{"formula": "AgCl6CsGaK", "sg": "P4_2/mmc", "xc": "PET-OMat-S (machine-learned potential)", "ΔEf [eV/atom]": -1.49}
{"formula": "Cd3SSe2", "sg": "P-3m1", "xc": "DFT-PBEsol", "ΔEf [eV/atom]": -0.48}
{"formula": "Al4F3N3", "sg": "C2", "xc": "DFT (LDA)", "remark": "doubtful: it includes the strain energy of another functional's geometry", "ΔEf [eV/atom]": -2.24}
{"formula": "C3GeSn4", "sg": "R3m", "xc": "rev-vdW-DF2", "ΔEf [eV/atom]": 0.75}
{"formula": "La2O6RuTi", "sg": "P4/mmm", "xc": "r²SCAN+rVV10", "remark": "doubtful: it includes the strain energy of another functional's geometry", "ΔEf [eV/atom]": -3.02}
{"formula": "Al2CoNi", "sg": "P4/mmm", "xc": "DFT-PBEsol", "remark": "doubtful: it includes the strain energy of another functional's geometry", "ΔEf [eV/atom]": -0.62}
{"formula": "ReTe2", "sg": "R3m", "xc": "rev-vdW-DF2", "ΔEf [eV/atom]": 0.21}
{"formula": "InPbTi6", "sg": "P-6m2", "xc": "PET-OMAD-S (machine-learned potential)", "ΔEf [eV/atom]": -0.15}
{"formula": "CsNi2F7", "sg": "Cmmm", "xc": "PBE+U", "ΔEf [eV/atom]": -2.07}
{"formula": "MgNa3Se4Y", "sg": "P-43m", "xc": "DFT-PBE", "ΔEf [eV/atom]": -1.13}
{"formula": "orthorhombic tin selenide", "sg": "Pnma", "xc": "PET-OMat-S (machine-learned potential)", "remark": "doubtful: it includes the strain energy of another functional's geometry", "ΔEf [eV/atom]": -0.44, "expt.": "formation enthalpy -88.7 kJ/mol (298.15 K)"}
{"formula": "Pd2InGe", "sg": "Pmn21", "xc": "MS2", "remark": "doubtful: it includes the strain energy of another functional's geometry", "ΔEf [eV/atom]": -0.52}
{"formula": "AgGe2Y2", "sg": "P4/mbm", "xc": "DFT-PBEsol", "ΔEf [eV/atom]": -0.79}
{"formula": "Ni2RuSi6", "sg": "I4/mmm", "xc": "PET-OMat-S (machine-learned potential)", "ΔEf [eV/atom]": -0.36}
{"formula": "Ta3Ge2Si", "sg": "P-3m1", "xc": "DFT-PBEsol", "remark": "doubtful: it includes the strain energy of another functional's geometry", "ΔEf [eV/atom]": 0.01}
{"formula": "Ag4PSbSr", "sg": "R3m", "xc": "PET-MAD-S 1.6 (machine-learned potential)", "ΔEf [eV/atom]": -0.33}